First-principles data

Cs4SnS4 in P-43m, +1.2% (001) biaxial strain / DFT-PBEsol / lowest optical phonon at the zone centre (negative if imaginary): 25.51 cm⁻¹ / mean electronic relative permittivity: 3.819 / long-wavelength refractive index (mean over directions): 1.954 / birefringence (extraordinary less ordinary index): 0.015
InGaPAs in P3m1, -1% uniaxial strain along [0001] / PET-MAD-S 1.6 (machine-learned potential) / volume: 24.1 Å³/atom